First-principles data

ScPb3 in Pm-3m, (110) surface | r2SCAN meta-GGA | workfunction: 3.69 eV
Ti₂TaB₄ in #44, (110) surface | r2SCAN meta-GGA | workfunction: 4.25 eV
Pd₂InSb in #123, (101) surface | DFT (PBEsol) | workfunction: 4.45 eV
YMgAu₄ in #216, (110) surface | r2SCAN meta-GGA | workfunction: 3.93 eV